DFT results

We ran r²SCAN on the Y_i[0] defect in La5YAs6 (C2/m) (36-atom cell) and found that its near-Fermi-level density of states (DOS, window half-width ≈ 0.4 eV) is 0.238 states/eV per atom. We ran r²SCAN+D3(BJ) on a neutral Te vacancy (3-fold site) in β-TeI (C2/m) (24-atom cell) and found that its average outward displacement of the defect's nearest neighbors is -0.596 Å and its greatest distance moved by any host atom is 1.993 Å. When the (0001) Ag4CuS2 surface (R-3m) (7.1 Å film) is calculated with PBEsol, the near-Fermi-level density of states (DOS, window half-width ≈ 0.2 eV) is 0.424 states/eV per atom. We ran PBEsol on the (001) Ta2Mn surface (I4/mmm) (9.7 Å film) and found that its near-Fermi-level density of states (DOS, window half-width ≈ 0.2 eV) is 1.115 states/eV per atom. We ran HSEsol on SiO2 (silicon(IV) oxide) (Ibam) and found that its computed max. energy gap near EF is 7.535 eV and its computed energy gap between occupied and unoccupied states is 7.535 eV. In experiments on SiO2 (phase not stated), the band gap is 9.0 eV (indirect). We ran PBEsol on a (110)-oriented film of TiTaMnIr (about 9 Å thick, with Co for the outermost Ir) and found that its near-Fermi-level density of states (DOS, window half-width ≈ 0.2 eV) is 0.736 states/eV per atom and its DOS spin polarization near EF is -10.92 %. When the (010) Sc3AsTe surface (P2_1/m) (7.9 Å film) is calculated with LDA (remark: doubtful: it includes the strain energy of another functional's geometry), the surface energy γ is 1.43 J/m². We ran r²SCAN on V substituting for Mo in a sheet of WMoS4 (1 in 6) and found that its substitution energy is 0.25 eV. We ran r²SCAN on SrNiS2O (Cmcm) and found that its ρ_calc is 4.389 g/cm^3, its average nearest-neighbour interatomic distance is 2.222 Å, its unit cell dimension a is 5.143 Å, its length of lattice vector b is 11.75 Å, its unit-cell parameter c is 5.673 Å and its mean nearest-neighbour (NN) distance of oxygen for a coordination number of 2 is 1.858 Å. We ran PBEsol on a (001) film of LiInF3 (about 13 Å thick (on the ordered crystal's own axes)) and found that its computed band gap is 0.00 eV. When the (11-20) TaRuGe surface (P-6m2) (8.5 Å film) is calculated with r²SCAN, the surface energy γ is 2.42 J/m². When the (100) Sr2SnSb2 surface (P4/mbm) (12.3 Å film) is calculated with HSE06 (remark: doubtful), the vacuum work function is 2.90 eV. We ran r²SCAN on the (110) HfCrFeAl surface (F-43m) (4.3 Å film) and found that its net spin moment is 1.25 μB per atom. We ran r²SCAN on Mg substituting for Sn in stannite Cu2HgSnSe4 (I-42m) (1 in 4) and found that its substitution energy is -1.10 eV. When NiCu4Ag2Zn (P4/mmm) is calculated with PBEsol, the volume is 12.8 Å³ per atom. When Bi substituting for Au in B11 TiAu (P4/nmm) (1 in 16) is calculated with PBEsol (remark: doubtful: the average over energy may be far from the value at the Fermi level itself, and can even change the other way), the near-Fermi-level density of states (DOS, window half-width ≈ 0.4 eV) is 0.602 states/eV per atom. When Ta3VS10 (Pm) is calculated with PET-MAD-S 1.6+D3(BJ) (machine-learned potential), the arithmetic mean of the Voigt and Reuss shear moduli is 11.24 GPa, the Hill Young's modulus EH is 29.43 GPa, the maximum phonon frequency at Γ (simulation cell) is 608.0 cm^-1 and the Poisson's ratio (Voigt–Reuss–Hill average) is 0.309. We ran PBEsol on AgSb3Te4 (I4/mmm) and found that its volume is 28.7 Å³ per atom. We ran r²SCAN on the Cd_In defect in RuIn2 (P4/mmm) (1 in 16) and found that its near-Fermi-level density of states (DOS, window half-width ≈ 0.4 eV) is 0.448 states/eV per atom. When the Nb_Rh[0] defect (site 2 of 2) in HfNbRh6 (P4/mmm) (32-atom cell) is calculated with PBEsol, the near-Fermi-level density of states (DOS, window half-width ≈ 0.4 eV) is 0.722 states/eV per atom. When the Sn_Zr[0] defect in SnZr2MoS8 (C2/m) (24-atom cell) is calculated with PBEsol, the near-Fermi-level density of states (DOS, window half-width ≈ 0.4 eV) is 0.373 states/eV per atom. We ran rVV10 on a 2D sheet of SnPO3F (stannous monofluorophosphate) (P2_1/c) (2 layers) and found that its VBM depth below vacuum is 6.83 eV. When the Cd_In defect (4-fold site) in In5S8 (I-4m2) (1 in 10) is calculated with PBEsol, the unit cell dimension a is 7.522 Å, the unit-cell parameter c is 10.72 Å, the average bond length at the dopant site (4 nearest neighbors) is 2.506 Å and the volume change per atom is -0.016 %. We ran SCAN+rVV10 on the Cs_i[0] defect in CsMg4PAs2 (P4/mmm) (32-atom cell) and found that its computed max. energy gap near EF is 1.147 eV and its computed energy gap between occupied and unoccupied states is 0.000 eV.